## Si3N4 on the polar faces of GaN, Si atom (bonded to 3 N at 1.77 to 1.85 Å; 0.0 Å from the defect's centre; 5.2 Å into the amorphous Si3N4 from the interface at the N face (000-1) of GaN) at a Si dangling bond (backed by three N) (charge -1; 5.2 Å into the amorphous Si3N4 from the interface at the N face (000-1) of GaN) in a stack
PBEsol ΔSCF on HSE06 geometries results
remark: atoms' shifts narrowly missed their lab check; one small model of the interface; the frozen core made Si's shifts 12% too large in test molecules
Si 2p binding energy shift relative to the average inside the defect-free amorphous Si3N4: -2.28 eV
Si 2p core-level shift in the initial-state approximation, relative to the average for atoms inside the amorphous Si3N4 in the absence of the defect: -1.96 eV
ΔBE(Si 2p), final-state component, w.r.t. avg. BE inside defect-free a-Si3N4: -0.32 eV

## HfO2/Si(001) interface, Si atom (bonded to 1 O at 1.68 Å and 2 Si at 2.41 Å; 2.2 Å from the defect's centre; 0.2 Å into the Si from the interface) at an O vacancy with added 2 H (charge +2; 1.4 Å into the amorphous HfO2 from the interface) in a stack
HSE06 ΔSCF results
remark: atoms' shifts narrowly missed their lab check; one small model of the interface; the passivant doesn't stay bonded at the defect; the frozen core made Si's shifts 12% too large in test molecules
Si 2p binding energy shift with respect to the same atom without the defect: -0.48 eV

## SiO2/Si(001) system with nitrogen incorporation, Si atom (bonded to 1 O at 1.64 Å, 1 N at 1.74 Å and 2 Si at 2.34 to 2.36 Å; bonded to the added O; 1.2 Å into the Si from the interface) at a regular Si-Si bond with added O (charge 0; 1.1 Å into the Si from the interface) in a stack
PBEsol ΔSCF on HSE06 geometries results
remark: atoms' shifts narrowly missed their lab check; one small model of the interface; the frozen core made Si's shifts 12% too large in test molecules
ΔBE(Si 2p) vs. the interior mean of defect-free Si: 1.29 eV
initial-state part of ΔE_B(Si 2p) w.r.t. the mean E_B of interior sites in the Si with the defect absent: 0.71 eV
final-state contribution to the Si 2p core-level shift relative to the mean line inside defect-free Si: 0.58 eV

## nitrided SiO2 on the polar faces of 4H-SiC, Si atom (bonded to 2 O at 1.64 to 1.66 Å, 1 C at 2.00 Å and 1 Si at 2.53 Å; 1.4 Å from the defect's centre; 1.3 Å into the amorphous SiO2 from the interface at the C face (000-1) of 4H-SiC) at an O vacancy (charge 0; 1.5 Å into the amorphous SiO2 from the interface at the C face (000-1) of 4H-SiC) in a stack
r2SCAN ΔSCF on HSE06 geometries results
remark: atoms' shifts narrowly missed their lab check; one small model of the interface; the frozen core made Si's shifts 12% too large in test molecules
Si 2p binding energy shift with respect to the same atom without the defect: -0.73 eV

## HfO2/SiO2 on strained Si0.5Ge0.5(001) lattice-matched in plane to Si, Si atom (bonded to 1 O at 1.70 Å, 1 Si at 2.42 Å and 1 Ge at 2.47 Å; 0.0 Å from the defect's centre; at the Si0.5Ge0.5/SiO2 interface at the channel's lower face) at a Si dangling bond (backed by one Ge, one O and one Si) (charge -1; at the Si0.5Ge0.5/SiO2 interface at the channel's lower face) in a stack
HSE06 ΔSCF results
remark: atoms' shifts narrowly missed their lab check; one small model of the interface; the alloy is an ordered stand-in; the frozen core made Si's shifts 12% too large in test molecules
Si 2p binding energy shift with respect to the same atom without the defect: -1.50 eV

## SiO2/Si3N4 stack, Si atom (bonded to 3 N at 1.80 to 2.12 Å; 3.4 Å from the defect's centre; 6.3 Å into the amorphous Si3N4 from the other interface) at an N vacancy (charge -2; spin moment 1 μB; 4.6 Å into the amorphous Si3N4 from the interface) in a stack
r2SCAN ΔSCF on HSE06 geometries results
remark: atoms' shifts narrowly missed their lab check; one small model of the interface; the mean of any spin-split line; atoms move off their sites; the frozen core made Si's shifts 12% too large in test molecules
Si 2p binding energy shift with respect to the same atom without the defect: -2.64 eV

## SiO2/Si0.5Ge0.5(001) stack with the Si0.5Ge0.5 coherently strained to silicon, Si atom (bonded to 1 H at 1.62 Å, 2 Si at 2.33 to 2.34 Å and 2 Ge at 2.37 to 2.58 Å; bonded to the added H; 8.9 Å into the Si0.5Ge0.5 from the interface) at interstitial H (charge -1; 7.9 Å into the Si0.5Ge0.5 from the interface) in a stack
HSE06 ΔSCF results
remark: atoms' shifts narrowly missed their lab check; one small model of the interface; the alloy is an ordered stand-in; the frozen core made Si's shifts 12% too large in test molecules
ΔE_B(Si 2p) with respect to the mean E_B inside the Si0.5Ge0.5 without the defect: -0.45 eV

## SiO2 on Si0.75Ge0.25(001) strained to Si, Si atom (bonded to 3 Si at 2.32 to 2.36 Å and 1 Ge at 2.39 Å; 3.9 Å from the defect's centre; 6.3 Å into the Si0.75Ge0.25 from the interface) at a Ge vacancy (charge -1; spin moment 1 μB; 6.3 Å into the Si0.75Ge0.25 from the interface) in a stack
r2SCAN ΔSCF on HSE06 geometries results
remark: atoms' shifts narrowly missed their lab check; one small model of the interface; the alloy is an ordered stand-in; the mean of any spin-split line; the frozen core made Si's shifts 12% too large in test molecules
ΔE_B(Si 2p) with respect to the mean E_B inside the Si0.75Ge0.25 without the defect: -0.59 eV

## HfO2/SiO2 on strained Si0.75Ge0.25(001) lattice-matched in plane to Si, Si atom (bonded to 2 H at 1.48 to 1.49 Å, 1 O at 1.64 Å and 1 Ge at 2.39 Å; bonded to the added H; 0.1 Å into the amorphous SiO2 from the Si0.75Ge0.25/SiO2 interface at the channel's lower face) at interstitial H (charge +1; 1.4 Å into the amorphous SiO2 from the Si0.75Ge0.25/SiO2 interface at the channel's lower face) in a stack
r2SCAN ΔSCF on HSE06 geometries results
remark: atoms' shifts narrowly missed their lab check; one small model of the interface; the alloy is an ordered stand-in; not converged with the cell's size; the frozen core made Si's shifts 12% too large in test molecules; includes this model's interface dipole
ΔE_B(Si 2p) with respect to the mean E_B inside the Si0.75Ge0.25 without the defect: 1.37 eV

## SiO2 on GaN(1-100), Si atom (bonded to 4 O at 1.59 to 1.85 Å; 2.7 Å from the defect's centre; 5.6 Å into the amorphous SiO2 from the interface) at an O vacancy (charge +2; 5.5 Å into the amorphous SiO2 from the interface) in a stack
PBEsol ΔSCF on HSE06 geometries results
remark: atoms' shifts narrowly missed their lab check; one small model of the interface; the frozen core made Si's shifts 12% too large in test molecules
Si 2p binding energy shift with respect to the same atom without the defect: 2.33 eV
initial-state Si 2p binding energy shift relative to the same atom in the defect-free structure: 2.56 eV
final-state component of the Si 2p CLS vs. the same atom in the defect-free cell: -0.23 eV

## o-Hf0.5Zr0.5O2(100)/a-SiO2 heterostructure, Si atom (bonded to 4 O at 1.59 to 1.64 Å; 2.2 Å from the defect's centre; 1.5 Å into the amorphous SiO2 from the interface) at an O vacancy (charge +2; 0.6 Å into the amorphous SiO2 from the interface) in a stack
PBEsol ΔSCF on HSE06 geometries results
remark: atoms' shifts narrowly missed their lab check; one small model of the interface; the alloy is an ordered stand-in; includes a wider rearrangement of the stack; atoms move off their sites; the frozen core made Si's shifts 12% too large in test molecules
Si 2p binding energy shift relative to the average inside the defect-free amorphous SiO2: 0.03 eV
Si 2p core-level shift in the initial-state approximation, relative to the average for atoms inside the amorphous SiO2 in the absence of the defect: 0.42 eV
ΔBE(Si 2p), final-state component, w.r.t. avg. BE inside defect-free a-SiO2: -0.39 eV

## 4H-SiC, pair made of Ga substituting for Si and Cl substituting for C (Ga_Si–Cl_C), 4H polytype, charge -2, on the C site with 4 Si at 1.88 to 1.90 Å and the Si site with 4 C at 1.88 to 1.89 Å, atom: Si with 3 C at 1.85 to 1.86 Å and 3 Si at 2.48 to 2.49 Å, 2.6 Å from the defect
PBEsol ΔSCF on r2SCAN geometries results
remark: such values missed their lab check; the frozen core may make Si's shifts 10 to 20% too large
silicon 2p core-electron binding energy minus its value at the same site in the defect-free lattice: -1.56 eV
Si 2p core-level binding energy shift relative to the average over Si sites in the perfect crystal: -1.54 eV

## tetragonal HfSiO4 (space group I41/amd), pair made of H in an interstitial position and an O-site vacancy (H_i–V_O), charge +1, atom: Si with 1 H at 1.52 Å and 3 O at 1.61 Å, 1.5 Å from the defect
r2SCAN ΔSCF results
remark: such values missed their lab check; the H fills the vacancy; the frozen core may make Si's shifts 10 to 20% too large
Si 2p core-level shift (CLS) referenced to the ideal bulk crystal: 0.42 eV
initial-state Si 2p binding-energy shift with respect to the pristine crystal: 0.57 eV
screening contribution to the Si 2p binding-energy shift with respect to the pristine crystal: -0.15 eV

## HfO2 on Si(001) with an interfacial SiO2 layer, Si atom (bonded to 1 O at 1.68 Å and 3 Si at 2.39 to 2.54 Å; 1.3 Å from the defect's centre; 0.4 Å into the Si from the Si/SiO2 interface at the channel's lower face) at an O vacancy (charge 0; 0.2 Å into the Si from the Si/SiO2 interface at the channel's lower face) in a stack
PBEsol ΔSCF on HSE06 geometries results
remark: atoms' shifts narrowly missed their lab check; one small model of the interface; the frozen core made Si's shifts 12% too large in test molecules
Si 2p binding energy shift with respect to the same atom without the defect: -0.63 eV
initial-state Si 2p binding energy shift relative to the same atom in the defect-free structure: -0.23 eV
final-state component of the Si 2p CLS vs. the same atom in the defect-free cell: -0.40 eV

## Si4O5N2/Si(001) interface, Si atom (bonded to 1 O at 1.62 Å, 2 N at 1.70 to 1.78 Å and 1 Cl at 2.07 Å; bonded to the added Cl; 4.1 Å into the amorphous Si4O5N2 from the interface) at a Si dangling bond (backed by two N and one O) with added Cl (charge 0; 4.2 Å into the amorphous Si4O5N2 from the interface) in a stack
PBEsol ΔSCF on HSE06 geometries results
remark: atoms' shifts narrowly missed their lab check; one small model of the interface; the frozen core made Si's shifts 12% too large in test molecules
Si 2p binding energy shift with respect to the same atom without the defect: 0.81 eV
initial-state Si 2p binding energy shift relative to the same atom in the defect-free structure: 0.89 eV
final-state component of the Si 2p CLS vs. the same atom in the defect-free cell: -0.08 eV

## Si3N4/Si(001) interface, Si atom (bonded to 1 N at 1.63 Å, 1 H at 1.83 Å and 2 Si at 2.41 to 2.48 Å; bonded to the added H; 0.6 Å into the Si from the interface) at interstitial H (charge +1; 2.2 Å into the Si from the interface) in a stack
HSE06 ΔSCF results
remark: atoms' shifts narrowly missed their lab check; one small model of the interface; the frozen core made Si's shifts 12% too large in test molecules
Si 2p binding energy shift with respect to the same atom without the defect: 1.13 eV